Simulation summary

zinc telluride, Si<sub>Te</sub>, 1 of 16 replaced; DFT-r2SCAN (remark: doubtful: the moment doesn't fit the electron count, so bands are partly filled on this k-mesh); net magnetic moment of the simulation cell (spin only) 0.889 μB; largest local spin magnetic moment μ<sub>spin</sub> 0.174 μB
Ga<sub>4</sub>Eu (space group I4/mmm, #139), (100) surface, slab thickness = 6.5 Å; DFT-PBEsol; average nearest-neighbour interatomic distance 2.715 Å; distance between the top and bottom atomic planes of the slab 4.736 Å; shortest nearest-neighbor distance 2.561 Å
NbSnS3Se (space group Pm); r2SCAN+D3(BJ); lattice parameter a 5.869 Å; b-axis length 3.566 Å; c 6.550 Å; mass density 4.686 g/cc; average nearest-neighbour interatomic distance 2.495 Å; mean nearest-neighbour (NN) separation for sulfur 2.458 Å
Cu<sub>3</sub>GeO<sub>4</sub>, slab cut parallel to the (010) plane, ~11 Å thick, indexed on the ordered crystal's axes, outermost O replaced by S; DFT-PBEsol; workfunction 5.27 eV
Al<sub>5</sub>P<sub>4</sub>As (space group Cm, #8); DFT-PBEsol; hole effective mass (harmonic mean over directions) 0.365 m_e; G<sub>Hill</sub> 44.41 GPa; VRH-averaged elastic modulus E 113.2 GPa; Poisson's ratio (Voigt–Reuss–Hill average) 0.275; Vickers hardness predicted by an empirical model 6.706 GPa
Te (space group P3121), Sn substituting for Te, 1 in 27; DFT-r2SCAN; theoretical HOMO-LUMO gap 0.000 eV
GaPtSc (space group P-6m2, #187), neutral B<sub>i</sub>, 36-atom supercell; r2SCAN+rVV10 (remark: doubtful: the cells may differ in a second way, such as a distortion that only some of them made, so their differences needn't come from the stated change); near-Fermi-level density of states (DOS, window half-width ≈ 0.4 eV) 0.449 states/eV per atom
AlMnV<sub>4</sub> (space group P4/mmm, #123), Zr<sub>V</sub> (next to 4 Al, 1 Mn and 9 V), 1 of 16 replaced; DFT-HSE06; near-Fermi-level density of states (DOS, window half-width ≈ 0.4 eV) 0.650 states/eV per atom
Zn<sub>9</sub>Sc<sub>2</sub>Ca (space group C2/m, #12); r2SCAN+D3(BJ); near-Fermi-level density of states (DOS, window half-width ≈ 0.4 eV) 0.508 states/eV per atom
PtRbO<sub>6</sub>I (space group P312, #149), (11-20) surface, slab thickness = 10.4 Å; DFT-PBEsol; EA 5.25 eV
KRbS (space group Pnma, #62), Na<sub>Rb</sub>, 1 of 8 replaced; evGW0@r2SCAN; theoretical largest spacing between adjacent energy levels near the Fermi level 4.025 eV; theoretical HOMO-LUMO gap 4.025 eV
RhLaPF (space group P4/nmm, #129); DFT (LDA); near-Fermi-level density of states (DOS, window half-width ≈ 0.2 eV) 0.409 states/eV per atom